Calculated properties

VMoO₅ (vanadyl molybdate) (P4/n, tetragonal), Nb dopant on a Mo site, 1/4 substitution by PBEsol => electronic density of states near the Fermi level (within about 0.4 eV) 0.252 states/eV per atom, M_tot per cell 0.000 μ_B, maximum local spin moment 0.000 μ_B
Ge10SiC (Cm), neutral Ge vacancy (site 2 of 10), 36-atom cell by r2SCAN (remark: doubtful: the average over energy may be far from the value at the Fermi level itself, and can even change the other way) => electronic density of states near the Fermi level (within about 0.4 eV) 0.150 states/eV per atom
C₆HfTa₅ (C2/m, monoclinic), neutral C self-interstitial, supercell size: 36 atoms by SG4 => electronic density of states near the Fermi level (within about 0.4 eV) 0.275 states/eV per atom
Ag₃GaMgZn (P2₁/m, monoclinic) by r2SCAN => electronic density of states near the Fermi level (within about 0.4 eV) 0.262 states/eV per atom
Mo6IrCu (Pm-3), Pt substituting for Cu, 1 in 4 by r2SCAN => electronic density of states near the Fermi level (within about 0.4 eV) 0.959 states/eV per atom
D03-ordered triiron aluminide, Cd dopant on a Fe site (next to 8 Fe), 1/24 substitution by r2SCAN => electronic density of states near the Fermi level (within about 0.4 eV) 0.770 states/eV per atom, near-EF spin polarization -55.15 %, maximum local spin moment 2.691 μ_B
austenite (iron) by r2SCAN => electronic density of states near the Fermi level (within about 0.4 eV) 0.860 states/eV per atom, near-EF spin polarization -69.40 %, maximum local spin moment 2.905 μ_B [observed: ordered moment 0.7 μB (γ, for Fe, neutron diffraction)]
Ti5In3 (Cmmm), Sn substituting for In (next to 4 In and 8 Ti), 1 in 12 by HSE06 => electronic density of states near the Fermi level (within about 0.4 eV) 0.737 states/eV per atom
PbTi₃ (Cmcm, orthorhombic) by r2SCAN => electronic density of states near the Fermi level (within about 0.4 eV) 1.127 states/eV per atom
Mo₃P₈Ta₃W₂ (Pm, monoclinic), neutral W on the Ta site (site 2 of 3), supercell size: 32 atoms by HSEsol => electronic density of states near the Fermi level (within about 0.4 eV) 0.340 states/eV per atom
Fe₃IrSc₂ (R-3m, rhombohedral), Mn dopant on a Fe site, 1/12 substitution by HSE06 => electronic density of states near the Fermi level (within about 0.4 eV) 0.302 states/eV per atom, near-EF spin polarization -17.49 %, M_tot per cell 27.28 μ_B, maximum local spin moment 3.378 μ_B
Si₆Ta₅V₅ (Amm2, orthorhombic) by r2SCAN+rVV10+SOC => electronic density of states near the Fermi level (within about 0.4 eV) 0.618 states/eV per atom
CoIrW₂ (P4/mmm, tetragonal) by BEEF-vdW => electronic density of states near the Fermi level (within about 0.4 eV) 0.599 states/eV per atom
CFeY₂Zn (P4/mmm, tetragonal), neutral missing C atom, supercell size: 30 atoms by r2SCAN+rVV10 (remark: doubtful) => electronic density of states near the Fermi level (within about 0.4 eV) 0.546 states/eV per atom, near-EF spin polarization -9.47 %, M_tot per cell 2.48 μ_B, maximum local spin moment 2.082 μ_B
Al₃Ti₈ (C2/m, monoclinic), In dopant on an Al site (next to 12 Ti), 1/9 substitution by r2SCAN => electronic density of states near the Fermi level (within about 0.4 eV) 0.980 states/eV per atom
NbPtB (Cmcm), neutral Nb vacancy, 30-atom cell by PBEsol => electronic density of states near the Fermi level (within about 0.4 eV) 0.470 states/eV per atom
La₂Pd₄Sb₃Sc (P-4m2, tetragonal), Ag dopant on a Pd site (site 2 of 3), Ag doping level: 6.25% by r2SCAN => electronic density of states near the Fermi level (within about 0.4 eV) 0.471 states/eV per atom
Pt2Al3 (P-3m1), Zr substituting for Pt, 1 in 18 by rev-vdW-DF2 => electronic density of states near the Fermi level (within about 0.4 eV) 0.262 states/eV per atom
Au₁₃Cu₃ (Amm2, orthorhombic) by r2SCAN+SOC => electronic density of states near the Fermi level (within about 0.4 eV) 0.295 states/eV per atom
GaMg₉Sn₂ (P4/mmm, tetragonal), In dopant on a Sn site, 1/8 substitution by LDA => electronic density of states near the Fermi level (within about 0.4 eV) 0.387 states/eV per atom
Co₄RhTa (F-43m, cubic), Mo dopant on a Ta site, 1/4 substitution by r2SCAN+rVV10 (remark: doubtful) => electronic density of states near the Fermi level (within about 0.4 eV) 0.978 states/eV per atom, near-EF spin polarization -58.15 %, M_tot per cell 28.21 μ_B, maximum local spin moment 1.891 μ_B
A15 V3Ir (Pm-3n), As substituting for Ir, 1 in 8 by r2SCAN+SOC => electronic density of states near the Fermi level (within about 0.4 eV) 0.760 states/eV per atom
Ga₂Ni₅Pt (I4/mmm, tetragonal), neutral missing Ni atom (next to 4 Ga, 6 Ni and 2 Pt), supercell size: 32 atoms by r2SCAN => electronic density of states near the Fermi level (within about 0.4 eV) 0.699 states/eV per atom, near-EF spin polarization -49.75 %, M_tot per cell 7.362 μ_B, maximum local spin moment 0.548 μ_B
Pd₄Si₂Sr (P4₂/mnm, tetragonal) by r2SCAN+SOC => electronic density of states near the Fermi level (within about 0.4 eV) 0.442 states/eV per atom
AlCoFe (P3m1, trigonal), neutral Fe on the Co site (8-fold site), supercell size: 36 atoms by PBEsol => electronic density of states near the Fermi level (within about 0.4 eV) 0.760 states/eV per atom, near-EF spin polarization 4.84 %, M_tot per cell 27.32 μ_B, maximum local spin moment 2.531 μ_B
In₄Ir₂Y₃ (P-6, hexagonal), Au dopant on an Ir site (next to 3 In and 6 Y), Au doping level: 16.7% by PBEsol => electronic density of states near the Fermi level (within about 0.4 eV) 0.554 states/eV per atom
Ga₅Zr₃ (Cmcm, orthorhombic), Ti dopant on a Zr site (9-fold site), 1/12 substitution by HSE06 => electronic density of states near the Fermi level (within about 0.4 eV) 0.305 states/eV per atom
AgPd₂Sn₄ (C2/m, monoclinic) by PBEsol => electronic density of states near the Fermi level (within about 0.4 eV) 0.379 states/eV per atom
PdRh₈ (I4/mmm, tetragonal), neutral B interstitial, supercell size: 27 atoms by PBEsol => electronic density of states near the Fermi level (within about 0.4 eV) 1.406 states/eV per atom
CaCu₂Sr₂ (P4/mbm, tetragonal), neutral Ar interstitial, supercell size: 30 atoms by PBEsol => electronic density of states near the Fermi level (within about 0.4 eV) 0.688 states/eV per atom
GaRuY (P-6m2, hexagonal), neutral missing Ru atom, supercell size: 36 atoms by PBEsol => electronic density of states near the Fermi level (within about 0.4 eV) 0.735 states/eV per atom
NbPt₃ (I4/mmm, tetragonal) by PBEsol => electronic density of states near the Fermi level (within about 0.4 eV) 0.558 states/eV per atom, GH 122.6 GPa, E_VRH 321.4 GPa, elastic constant C11 394.4 GPa, elastic constant C12 229.1 GPa, elastic constant C13 226.8 GPa